DFT results

formula & system & functional & remark & vertical level above the valence band of monoclinic HfO$_{2}$, charge +1 to 0 [eV] & Franck-Condon relaxation energy in charge state 0 after the vertical transition from +1 [eV] & mass-weighted distortion ΔQ (+1/0) [amu^½ Å] \\
\hline
a regular Si atom (as a self-trapping site) near the interface of monoclinic HfO2(001) on amorphous SiO2 & 0.6 Å into the amorphous SiO2 from interface 1, at a site bonded to 4 O & HSE06 & one site in one model; a metastable level; the carrier is trapped on other atoms nearby; this method missed its lab check; includes rebonding & 2.91 & 1.94 & 5.2 \\